Simulation summary

Formula & Symmetry & Case & Functional & Remark & Result \\
\hline
TaWS2Se2 & P-3m1 & - & r²SCAN+D3(BJ)-ATM & - & N(E) within ~0.4 eV of E_F 0.325 states/eV per atom \\
Hf2CN4 & P-3m1 & +3% isotropic strain within the (0001) plane & DFT-r2SCAN & - & conduction-band effective mass 0.92 m_0 \\
Ca2LaNbO6 & P21/c & +1% uniaxial strain along [001], other dimensions held & DFT-r2SCAN & - & hole effective mass m_h* harmonically averaged over directions 3.308 m_0; strain energy 0.631 meV per atom; axial stress under uniaxial loading (tensile positive) 1.813 GPa \\
InCuFe2S4 & I-42m & in the unit cell of InCuFe2Se4 & OFR2 & - & total magnetic moment per atom 0.00 μ_B/atom \\
CoNiAgCu & Pmm2 & - & EAM (force field) & - & G_VRH 33.79 GPa; Young's modulus E in the Hill approximation 93.13 GPa; VRH Poisson's ratio 0.378; polycrystalline P-wave velocity 4.335 km/s; transverse sound velocity v_t of the polycrystalline aggregate 1.919 km/s; Debye temperature Θ_D from the average sound velocity 273.7 K \\
Hf2TiVO8 & Pmmm & - & DFT-HSE06 & - & total magnetic moment per atom 0.08 μ_B/atom \\
Ca3STe2 & P-3m1 & - & AM05 & - & elastic tensor component C13 29.39 GPa; elastic tensor component C33 74.19 GPa; elastic tensor component C44 35.71 GPa; VRH Poisson's ratio 0.234; polycrystalline P-wave velocity 4.544 km/s; transverse sound velocity v_t of the polycrystalline aggregate 2.677 km/s \\
C10H6Cl2N2S2 & P-1 & - & MGGAC & - & conduction-band effective mass 1.21 m_0 \\
InGaN2 & R3m & +1.2% shear strain between [11-20] and [1-100] & GFN1-xTB (tight binding) & - & strain energy 0.271 meV per atom; shear stress 0.492 GPa \\
Mg4Hg2STe5 & P3m1 & external pressure of 1 GPa & DFT-r2SCAN & - & N(E) within ~0.4 eV of E_F 0.247 states/eV per atom \\
B2 RuSi & - & - & PET-OMat-S (machine-learned potential) & - & volume 12.7 Å³ per atom \\
CsTaN2O8 & C2/m & - & DFT-PBEsol & without LO-TO splitting & highest optical phonon frequency at Γ 1343 cm^-1 \\